Simulation summary

When hexagonal PbPdY (P-62m, no. 189) is calculated with r²SCAN, the density is 9.84 g/cm³, the energy above competing phases is -65 meV/atom, the cohesive energy is 4.49 eV/atom and the states at Fermi level is 0.31 per eV per atom.
We ran the study of a defect in HSE06 (with r²SCAN+rVV10's lattice and size correction) on a sulfur vacancy in monoclinic As2SeS2 (P21/c, no. 14) and found that its distance of the anion vacancy's deepest level from a band edge, by HSE06 is 0.41 eV and its defect's donor level by HSE06, below the conduction-band bottom is 1.42 eV.
When In31SbSe32S16 (Cm) is calculated with HSEsol, the formation energy is -0.58 eV per atom.
When the (100) face of orthorhombic TiZn2ON2 (Cmc21, no. 36) is calculated with r²SCAN+rVV10, the ionization energy is 5.76 eV.
We ran r²SCAN on rhombohedral Zn17DyCa (R3m, no. 160) and found that its mean energy of a set of vacancies is 0.88 eV.
When monoclinic ZrHf2O (Cc, no. 9) is calculated with r²SCAN+rVV10, the shear modulus is 80 GPa and the Young's modulus is 205 GPa.
When the (111) face of orthorhombic InLuO3 (Ibca, no. 73) is calculated with r²SCAN+rVV10, the semilocal ionisation energy is 6.43 eV and the semilocal electron affinity is 3.95 eV.
When monoclinic Nb2Ti2MgPb5O15 (Cm, no. 8) is calculated with r²SCAN, the formation energy is -2.40 eV per atom.
We ran HSE on orthorhombic AlCdSbTe (Pmn21, no. 31) and found that its computed band gap is 1.75 eV.
When half-Heusler yttrium platinum antimonide is calculated with r²SCANh, the formation energy is -1.44 eV per atom.
When hexagonal CoFe3Nb2 (P63/mmc, no. 194) is calculated with GGA-PBEsol, the volume is 12.4 Å³ per atom.
When monoclinic rubidium ozonide (P21, no. 4) is calculated with r²SCAN, the density is 3.14 g/cm³, the energy above competing phases is 51 meV/atom and the cohesive energy is 2.95 eV/atom.
As measured, Al2O3 (C2/m) has a band gap of 7.4 eV (θ). We ran an optimally tuned hybrid on θ-aluminum(III) oxide (C2/m, no. 12) and found that its computed band gap is 8.41 eV.
When stannite CdCu2SiTe4 is calculated with a search for surface states (r²SCAN+rVV10), the computed reach of empty surface states into the gap is 0.00 eV, the computed reach of filled surface states into the gap is 0.00 eV and the computed part of the gap that surface states fill is 0.00 eV.
When cubic Mo13Nb3 (Pm-3m, no. 221) is calculated with r²SCAN, the computed band gap is 0.00 eV.
When the (111) face of cubic Rh2LiSb (Fm-3m, no. 225) is calculated with r²SCAN, the surface energy is 1.26 J/m².